Calculations on Ag3Al5 in Pmm2 with DFT-LDA yield a volume of 15.8 Å3/atom.